First-principles data

At the r2SCAN level, an O atom (bonded to 3 In and 1 Zn; 3.51 Å from the defect) at interstitial H (charge -1; as a hydroxyl; nearest metals In at 2.7 Å, In at 2.8 Å, In at 2.8 Å, In at 2.8 Å and In at 2.9 Å) in amorphous In-Zn oxide (In:Zn = 5:1) (remark: not checked against measurements; a learned potential made the glass; metals trap two of the electrons, and in HSE06 such forms are almost never as stable as charge +1; includes a lasting rearrangement of the glass; without the cell's charged background, about 0.2 eV higher per unit of positive charge; with the core hole its sign may differ) shows an initial-state O 1s binding-energy shift (relative to its element's mean in the defect-free film) of -0.30 eV and an initial-state O 1s binding-energy shift (relative to the same atom without the defect) of -0.27 eV.
According to optB88-vdW//r2SCAN+rVV10, the reaction O-H* + SiMe2(C2H4CF3)(NMe2) → O-SiMe2(C2H4CF3)* + HNMe2 (SiMe2(C2H4CF3)(NMe2) = (dimethylamino)dimethyl(3,3,3-trifluoropropyl)silane) on a-SiO2 slab with 4.1 surface OH per nm² (1.45 nm² cell) (remark: r2SCAN+rVV10 missed its lab check on barriers; one patch of a glass that a learned potential made; the saddle may be that of another motion; the slab has a lower form) has an activation barrier (from the adsorbed state) of 0.58 eV and a transition-state energy (relative to the separated reactants) of -0.81 eV.